Calculated properties

FeSi-type RhSn by PBEsol+DMFT → largest lasting moment of a d shell in the paramagnet 0.029 μB, largest instantaneous moment of a d shell 1.144 μB, mass enhancement of the quasiparticles 1.098
Zr$_2$RuPt$_3$Si$_4$ (P$\bar{4}$m2), under an applied pressure of 20 GPa by PBEsol+DMFT → largest lasting moment of a d shell in the paramagnet 0.000 μB, largest instantaneous moment of a d shell 1.389 μB, mass enhancement of the quasiparticles 1.010
Mn$_2$Fe$_2$PdPt$_5$Ni$_6$ (Fmm2) by PBEsol+DMFT → largest lasting moment of a d shell in the paramagnet 3.873 μB, largest instantaneous moment of a d shell 3.989 μB
NaCuMnSe$_2$ (Cm), -0.8% equibiaxial strain in (001) by PBEsol+DMFT → largest lasting moment of a d shell in the paramagnet 4.741 μB, largest instantaneous moment of a d shell 4.768 μB